Simulation summary

According to binary-encounter-Bethe (BEB) theory on G0W0 levels//ωB97X-D3(BJ), gaseous SiCl(OMe)3 (name: chlorotrimethoxysilane) (remark: not checked against measurements) has an electron kinetic energy at the ionisation cross-section peak (E<sub>peak</sub>) of 80 eV. According to binary-encounter-Bethe (BEB) theory on G0W0 levels//ωB97X-D3(BJ), gaseous AlCl3(CO) (name: carbonyltrichloroaluminium) (remark: not checked against measurements) has an electron kinetic energy at the ionisation cross-section peak (E<sub>peak</sub>) of 71 eV. According to binary-encounter-Bethe (BEB) theory on G0W0 levels//ωB97X-D3(BJ), gaseous ZnCl(dmae) (name: chloro(2-dimethylaminoethoxo)zinc) (remark: not checked against measurements) has an electron kinetic energy at the ionisation cross-section peak (E<sub>peak</sub>) of 84 eV. According to binary-encounter-Bethe (BEB) theory on G0W0 levels//ωB97X-D3(BJ), gaseous AsH2Et (name: ethylarsine) (remark: not checked against measurements) has an electron kinetic energy at the ionisation cross-section peak (E<sub>peak</sub>) of 65 eV. According to binary-encounter-Bethe (BEB) theory on G0W0 levels//ωB97X-D3(BJ), gaseous GaMe(OH) (name: hydroxo(methyl)gallium) (remark: not checked against measurements) has an electron kinetic energy at the ionisation cross-section peak (E<sub>peak</sub>) of 78 eV. At the binary-encounter-Bethe (BEB) theory on G0W0 levels//ωB97X-D3(BJ) level, gaseous GeH3(OMe) (name: methoxygermane) (remark: not checked against measurements) shows an electron kinetic energy at the ionisation cross-section peak (E<sub>peak</sub>) of 72 eV. At the binary-encounter-Bethe (BEB) theory on G0W0 levels//ωB97X-D3(BJ) level, gaseous InH3(NCMe) (name: (acetonitrile)trihydridoindium) (remark: not checked against measurements) shows an electron kinetic energy at the ionisation cross-section peak (E<sub>peak</sub>) of 74 eV. At the binary-encounter-Bethe (BEB) theory on G0W0 levels//ωB97X-D3(BJ) level, gaseous Sn(allyl)Me3 (name: (allyl)trimethyltin) (remark: not checked against measurements) shows an electron kinetic energy at the ionisation cross-section peak (E<sub>peak</sub>) of 68 eV. According to binary-encounter-Bethe (BEB) theory on G0W0 levels//ωB97X-D3(BJ), gaseous GaCl3(thf) (name: trichloro(tetrahydrofuran)gallium) (remark: not checked against measurements) has an electron kinetic energy at the ionisation cross-section peak (E<sub>peak</sub>) of 75 eV. According to binary-encounter-Bethe (BEB) theory on G0W0 levels//ωB97X-D3(BJ), gaseous AlCl(PH3) (name: chloro(phosphine)aluminium) (remark: not checked against measurements) has an electron kinetic energy at the ionisation cross-section peak (E<sub>peak</sub>) of 56 eV. According to binary-encounter-Bethe (BEB) theory on G0W0 levels//ωB97X-D3(BJ), gaseous CH2 (name: methylene) (remark: not checked against measurements) has an electron kinetic energy at the ionisation cross-section peak (E<sub>peak</sub>) of 72 eV. At the binary-encounter-Bethe (BEB) theory on G0W0 levels//ωB97X-D3(BJ) level, gaseous i-C3F7OCH3 (name: heptafluoroisopropyl methyl ether) (remark: not checked against measurements) shows an electron kinetic energy at the ionisation cross-section peak (E<sub>peak</sub>) of 112 eV. At the binary-encounter-Bethe (BEB) theory on G0W0 levels//ωB97X-D3(BJ) level, gaseous SO2Cl (name: chlorodioxosulfur) (remark: not checked against measurements) shows an electron kinetic energy at the ionisation cross-section peak (E<sub>peak</sub>) of 86 eV. According to binary-encounter-Bethe (BEB) theory on G0W0 levels//ωB97X-D3(BJ), gaseous O3 (name: ozone) (remark: not checked against measurements; spin-contaminated) has an electron kinetic energy at the ionisation cross-section peak (E<sub>peak</sub>) of 106 eV.